Simulation summary

## Ir₆ScYB in F4̄3m, cubic
TM results
average volume per atom: 15 Å³/atom

## InCuAuHf(110) surface in F4̄3m, cubic, 9.2 Å film
mTASK results
DOS near EF (about ±0.2 eV): 0.377 states/eV per atom

## FeBaTeO₆(112̄0) surface in P312, trigonal, 10.2 Å film
DFT-PBEsol results
maximum site-projected spin moment: 2.974 μ_B

## MnCu₂AgSe₄ in I4̄2m, tetragonal
DFT-r2SCAN results
DOS near EF (about ±0.4 eV): 0.655 states/eV per atom
spin polarisation near the Fermi level: 27.61 %
maximum site-projected spin moment: 3.710 μ_B

## Ni₂Ta in Fmmm, orthorhombic
HISS results
DOS near EF (about ±0.4 eV): 0.267 states/eV per atom

## LaCoSi3 in I4mm, (100) surface, 8.3 Å film
WC results
remark: doubtful: it includes the strain energy of another functional's geometry
surface energy: 1.5 J/m^2

## RhW, (110) slab, about 8 Å thick ({100} on the underlying cubic axes), with Ir for the outermost Rh
rMGGAC results
work function: 4.8 eV

## GaZn₃Ag₄Ba₂ in C222, orthorhombic, Pt_Ag center (site 1 of 3), 1 in 12
DFT-PBEsol results
substitution energy E_sub: -0.9 eV

## Mg3YSc3 in P63/m
PET-OMAD-S (machine-learned potential) results
average volume per atom: 24 Å³/atom

## Ga₃InN₂Sb₂ in C2, monoclinic
DFT (LDA) results
DOS near EF (about ±0.4 eV): 0.161 states/eV per atom

## Al₃Ni₂Ru₃Ti₂ in P4mm, tetragonal
DFT-r2SCAN results
a-axis lattice constant: 3.026 Å
unit-cell edge length c: 14.49 Å
calculated density: 7.474 g/cm3
mean distance to the closest neighbouring atom: 2.564 Å
shortest interatomic distance d_min: 2.533 Å

## PdAuO2 in P63/mmc, In substituting for Au, 1 in 8
BLYP results
DOS near EF (about ±0.4 eV): 0.567 states/eV per atom

## CuAgCo₂ in P3m1, trigonal, Mg_Cu center (next to 3 Ag and 9 Cu), 11.1% Mg
DFT-r2SCAN results
DOS near EF (about ±0.4 eV): 0.633 states/eV per atom
spin polarisation near the Fermi level: -58.04 %
total spin magnetic moment of the cell: 32.94 μ_B
maximum site-projected spin moment: 2.029 μ_B

## Cu₂Nb(100) surface in I4/mmm, tetragonal, 8.1 Å film
DFT-r2SCAN results
work function: 4.3 eV

## Ti4Ru2NiPtBi4 in I-4
DFT-r2SCAN results
CBM effective mass: 1.11 mₑ

## KNa2YBrCl5 in P1
vdW-DF-C09 results
remark: doubtful
harmonic average of the effective mass of holes over crystal directions: 3.958 mₑ

## tin disulfide in R3̄m, rhombohedral, Mg_Sn center (site 1 of 2), 1 in 12
rVV10 results
substitution energy E_sub: 0.3 eV

## IrMn₃Hf₄ in Pmmm, orthorhombic
DFT-r2SCAN results
total magnetic moment per atom: 0.2 μB per atom

## U2SbN2 in P-3m1, S substituting for Sb, 1 in 6
DFT-PBEsol results
DOS near EF (about ±0.4 eV): 1.761 states/eV per atom
spin polarisation near the Fermi level: 61.27 %
total spin magnetic moment of the cell: 17.83 μ_B
maximum site-projected spin moment: 1.193 μ_B

## Sc4Y4As4BiSb3 in R3m
DFT-r2SCAN results
ΔH_mix relative to ScYAsSb (R3m) and ScYAsBi (R3m): 0.848 meV atom⁻¹

## Sc₂S₂Te(010) surface in Immm, orthorhombic, 10.1 Å film
DFT-r2SCAN results
calculated Eg: 1.6 eV

## Mn₂YB₂ in I4/mmm, tetragonal
mBEEF results
total magnetic moment per atom: 0.7 μB per atom

## BiHgBaNa in F4̄3m, cubic
r2SCAN+SOC results
CBM effective mass: 0.28 mₑ

## NiPtFe₄ in Pmmm, orthorhombic
DFT-r2SCAN results
remark: doubtful: it relaxed to a cell whose proportions differ from the given one's by over 8%
lowest q = 0 optical phonon frequency ν_opt (minus sign if imaginary): 102.3 cm^-1

## Ba2RuFeO6 in Fm-3m, F substituting for O, 1 in 24
DFT-PBEsol results
remark: not the ground state; doubtful: the cells may be in different spin or electronic states, so their differences needn't come from the stated change
total spin magnetic moment of the cell: 23.74 μ_B

## Al₃AgAu₄Ca₂ in C222, orthorhombic
DFT-r2SCAN results
DOS near EF (about ±0.4 eV): 0.390 states/eV per atom

## Ba2MgCu3Sb4 in C222, Au substituting for Cu (4-fold site), 1 in 9
BEEF-vdW results
DOS near EF (about ±0.4 eV): 0.173 states/eV per atom

## MgZnO2 in P63mc, neutral Zn vacancy, 32-atom cell
DFT-r2SCAN results
mean outward NN displacement Δr around the defect: 0.204 Å
maximum displacement of a host atom from its unrelaxed position: 0.237 Å

## TiZr₃Cd₈O₁₆ in P2, monoclinic
DFT-PBEsol results
harmonic average of the effective mass of holes over crystal directions: 1.667 mₑ
optical transition energy (median): 6.526 eV
ΔH_mix relative to Cd₂TiO₄ (P4322) and Cd₂ZrO₄ (P4322): 3.259 meV atom⁻¹

## Zr8Ni in I4/mmm
DFT-PBEsol results
DOS near EF (about ±0.4 eV): 1.370 states/eV per atom

## Ni₄S(001) surface in P4̄2₁c, tetragonal, 5.0 Å film
DFT-r2SCAN results
work function: 5.0 eV

## ReVW₂S₈ in Pmm2, orthorhombic, Sᵢ[0] center, 24-atom cell
r2SCAN+D3(BJ) results
remark: doubtful: the cells may differ in a second way, such as a distortion that only some of them made, so their differences needn't come from the stated change
maximum displacement of a host atom from its unrelaxed position: 1.015 Å